reaction Si3H8* → SiH3SiH2* + SiH3* on Si-terminated IrSi(011) (axes b < a < c) precovered with 5.1 F per nm², surface cell area 1.57 nm²
functional: RPBE//rev-vdW-DF2
remark: a bond is so stretched that an adsorbate may be little more than its pieces; the surface itself rearranges; only an estimate, as no saddle converged; further bonds break past the saddle
ETS − E(separately adsorbed products): 2.68 eV

surface reaction H2O2* → OOH* + H* over Ir(111) at a Me-amd coverage of 2.5 per nm², 1.61 nm² cell, Me-amd: N,N'-dimethylacetamidinate
functional: optB88-vdW//rev-vdW-DF2
remark: the same calculation in rev-vdW-DF2 missed its lab check on clean surfaces' barriers; an adsorbed state may be short-lived
ETS − E(separately adsorbed products): 0.58 eV

reaction HCOOH* → HCO* + OH* on Ru(10-15) precovered with 1.2 dmbd per nm², 1.69 nm² cell, dmbd: 2,3-dimethylbutadiene
functional: r²SCAN+rVV10//rev-vdW-DF2
remark: the same calculation in rev-vdW-DF2 missed its lab check on clean surfaces' barriers
ETS − E(separately adsorbed products): 1.74 eV

dissociation of adsorbed SiH2Cl2 into adsorbed SiH2Cl and Cl on the Si-terminated C54-TiSi2(111) surface precovered with 10.3 CH3/nm², surface cell area 1.36 nm²
functional: RPBE//rev-vdW-DF2
remark: the surface itself rearranges; the layer rearranges into a higher form than its reference, and a lower one may exist; an adsorbed state may be short-lived; the layer has a lower arrangement that the search missed; the layer rearranges into a lower form than its reference; may include a further rebuilding of the surface; the barrier may be too low, as DFT didn't follow the whole path
ETS − E(separately adsorbed products): 1.43 eV

reaction Al(CH3)3* → Al(CH3)2* + CH3* on the Al/Ni termination of NiAl(110) precovered by PF3 at 3.2 per nm², surface cell area 0.94 nm²
functional: r²SCAN+rVV10//rev-vdW-DF2
remark: the same calculation in rev-vdW-DF2 missed its lab check on clean surfaces' barriers
ETS − E(separately adsorbed products): 0.52 eV
TS energy vs. gas-phase reactant: -0.72 eV
coverage-induced shift of the transition-state energy from its clean-surface value, both relative to the gas phase: 0.30 eV

HI* dissociation step to H* + I* on RhAl(110), Al/Rh termination, 4.9 I per nm² precoverage, surface cell area 1.01 nm²
functional: optB88-vdW//rev-vdW-DF2
remark: the same calculation in rev-vdW-DF2 missed its lab check on clean surfaces' barriers; a lower path, on which other bonds change too, may exist
ETS − E(separately adsorbed products): 1.46 eV
TS energy vs. gas-phase reactant: 0.05 eV

reaction IrCl* → Ir* + Cl* on Al/Ir-terminated IrAl(110) precovered with 6.8 Al(CH3) per nm², surface cell area 1.02 nm²
functional: rev-vdW-DF2
remark: this method missed its lab check on clean surfaces' barriers; the layer rearranges into a higher form than its reference, and a lower one may exist; an adsorbed state may be short-lived; only an estimate, as no saddle converged
ETS − E(separately adsorbed products): 0.18 eV

surface step Si3H8* + Cl* → SiH3SiH2SiH2* + HCl* on the Co/Si-terminated CoSi(100) surface at a preadsorbed Cl coverage of 8.5 nm⁻², surface cell area 1.17 nm²
functional: RPBE//rev-vdW-DF2
remark: the surface itself rearranges; the layer rearranges into a higher form than its reference, and a lower one may exist; the barrier may be too high, as the path starts above the reactants' lowest state
ETS − E(separately adsorbed products): 2.32 eV

H2* → 2 H* on silicon-terminated tetragonal WSi2(112) precovered with 12.1 oxygen atoms per square nanometre, surface cell area 1.24 nm²
functional: r²SCAN+rVV10//rev-vdW-DF2
remark: the same calculation in rev-vdW-DF2 missed its lab check on clean surfaces' barriers; the surface itself rearranges; the layer rearranges into a higher form than its reference, and a lower one may exist; the barrier may be too high, as the path starts above the reactants' lowest state; may include a further rebuilding of the surface; the products may have a lower form, or attract
ETS − E(separately adsorbed products): 1.29 eV

the reaction SiH3Cl* → SiH2Cl* + H* on Si-terminated NbSi2(10-12) precovered with 7.8 CH3 per nm², 1.53 nm² cell
functional: RPBE//rev-vdW-DF2
remark: the surface itself rearranges; the layer rearranges into a higher form than its reference, and a lower one may exist; may include a further rebuilding of the surface
ETS − E(separately adsorbed products): 0.55 eV
coverage-induced shift of the transition-state energy from its clean-surface value, both relative to the gas phase: 0.89 eV

Si3H8* → SiH3SiH2SiH2* + H* reaction on CO-precovered (6.2 CO/nm²) RuSi(110) of CsCl type with Ru/Si termination, surface cell area 0.97 nm²
functional: r²SCAN+rVV10//rev-vdW-DF2
remark: the same calculation in rev-vdW-DF2 missed its lab check on clean surfaces' barriers
ETS − E(separately adsorbed products): 1.08 eV
TS energy vs. gas-phase reactant: -0.80 eV
coverage-induced shift of the transition-state energy from its clean-surface value, both relative to the gas phase: 2.66 eV

the reaction SiH3Cl* → SiH3* + Cl* on Si-terminated CoSi2(111) precovered with 1.3 iPr-amd per nm², 1.49 nm² cell, iPr-amd: N,N'-diisopropylacetamidinate
functional: RPBE//rev-vdW-DF2
ETS − E(separately adsorbed products): 1.89 eV
TS energy vs. gas-phase reactant: 1.86 eV

the reaction Si3H8* + F* → SiH3SiH2SiH2* + HF* on Si-terminated tetragonal MoSi2(112) precovered with 14.5 F per nm², 1.24 nm² cell
functional: r²SCAN+rVV10//rev-vdW-DF2
remark: the same calculation in rev-vdW-DF2 missed its lab check on clean surfaces' barriers; the surface itself rearranges; an adsorbed state may be short-lived; the layer rearranges into a higher form than its reference, and a lower one may exist; the layer has a lower arrangement that the search missed; the barrier may be far too high, as the path may not begin at the reactant's lowest pose; may include a further rebuilding of the surface
ETS − E(separately adsorbed products): 2.40 eV

the reaction SiH3Cl* → SiH2Cl* + H* on Si-terminated NiSi2(111) precovered with 1.7 PF3 per nm², 1.15 nm² cell
functional: r²SCAN+rVV10//rev-vdW-DF2
remark: the same calculation in rev-vdW-DF2 missed its lab check on clean surfaces' barriers; an adsorbed state may be short-lived
ETS − E(separately adsorbed products): 1.67 eV

splitting of surface-bound SiCl2 into adsorbed SiCl and one chlorine adatom on the silicon-terminated (110) face of Mo3Si precovered with 8.9 carbon atoms per square nanometer, surface cell area 1.35 nm²
functional: rev-vdW-DF2
remark: this method missed its lab check on clean surfaces' barriers; the surface itself rearranges; the layer rearranges into a higher form than its reference, and a lower one may exist; the saddle has no imaginary mode on a rigid slab; may include a further rebuilding of the surface
ETS − E(separately adsorbed products): 0.65 eV

surface reaction SiCl3* → SiCl2* + Cl* on nickel-terminated δ-Ni2Si(100) (axes b < a < c) precovered with 13.4 silicon atoms/nm², surface cell area 1.05 nm²
functional: rev-vdW-DF2
remark: this method missed its lab check on clean surfaces' barriers; the surface itself rearranges; the layer rearranges into a higher form than its reference, and a lower one may exist; the barrier may be too high, as the path starts above the reactants' lowest state; the saddle has no imaginary mode on a rigid slab
ETS − E(separately adsorbed products): 1.26 eV

formation of 2 H* from H2* on Mo(110) carrying 2.3 EtCp groups/nm², surface cell area 1.75 nm²
functional: r²SCAN+rVV10//rev-vdW-DF2
remark: the same calculation in rev-vdW-DF2 missed its lab check on clean surfaces' barriers; the saddle has no imaginary mode on a rigid slab; the saddle is mainly another motion than the bond's breaking
ETS − E(separately adsorbed products): 1.46 eV
TS energy vs. gas-phase reactant: -0.29 eV

Si2H6* splitting into 2 SiH3* on Si-terminated TaSi2(10-12) precovered with 9.2 Cl per nm², surface cell area 1.53 nm²
functional: RPBE//rev-vdW-DF2
remark: the surface itself rearranges; the layer rearranges into a higher form than its reference, and a lower one may exist; the layer has a lower arrangement that the search missed; counts from the reactant's rearranged layer; the top may be too high, as its layer is in a higher form than the reactant's; may include a further rebuilding of the surface; the layer is metastable; only an estimate, as no saddle converged
ETS − E(separately adsorbed products): 0.62 eV

the reaction N2H4* → 2 NH2* on Rh(211) precovered with 1.7 hfac per nm², 1.78 nm² cell, hfac: hexafluoroacetylacetonate
functional: optB88-vdW//rev-vdW-DF2
remark: the same calculation in rev-vdW-DF2 missed its lab check on clean surfaces' barriers; the layer has a lower arrangement that the search missed; the search may have missed a lower arrangement of the layer
ETS − E(separately adsorbed products): 2.18 eV

reaction SiH2Cl2* → SiH2Cl* + Cl* on Si-terminated MnP-type RhSi(011) (axes b < a < c) precovered with 8.8 Cl per nm², surface cell area 1.58 nm²
functional: r²SCAN+rVV10//rev-vdW-DF2
remark: the same calculation in rev-vdW-DF2 missed its lab check on clean surfaces' barriers; the layer rearranges into a higher form than its reference, and a lower one may exist; an adsorbed state may be short-lived
ETS − E(separately adsorbed products): 1.94 eV

reaction Ta((CH3)3CN)(N(CH3)2)* → Ta(N(CH3)2)* + (CH3)3CN* on Al-terminated Al3Ta(110) precovered with 17.2 Al per nm², surface cell area 1.4 nm²
functional: optB88-vdW//rev-vdW-DF2
remark: the same calculation in rev-vdW-DF2 missed its lab check on clean surfaces' barriers; the surface itself rearranges; an adsorbed state may be short-lived; the barrier may be too high, as the path starts above the reactants' lowest state; the saddle has no imaginary mode on a rigid slab; a lower path, on which other bonds change too, may exist
ETS − E(separately adsorbed products): 1.10 eV

the reaction AlH(CH3)2* → AlH(CH3)* + CH3* on Al/Sc-terminated Al3Sc(111) precovered with 10.3 Sc per nm², 1.16 nm² cell
functional: RPBE//rev-vdW-DF2
remark: an adsorbed state may be short-lived; the program warned about an electronic state; further bonds break past the saddle
ETS − E(separately adsorbed products): 0.37 eV